DFT results

HSE gives the lithium interstitial (Li<sub>i</sub>) in quartz (silica) (space group P3<sub>2</sub>21) (net magnetization 0 μB (q = +1), 1 μB (q = 0)) (remark: one charge is never the lowest (negative U); such values missed their lab check) a Franck–Condon shift d<sub>FC</sub> in charge state +1, from the geometry of charge state 0 of 3.09 eV, a S<sub>HR</sub> in charge state +1, from the geometry of charge state 0 of 82, an effective vibrational energy ħΩ of the charge +1 state along the +1/0 configuration coordinate of 35 meV, an effective vibrational energy ħΩ of the charge 0 state along the +1/0 configuration coordinate of 37 meV and an emission linewidth at 0 K for hole capture by the 0 charge state of 0.83 eV.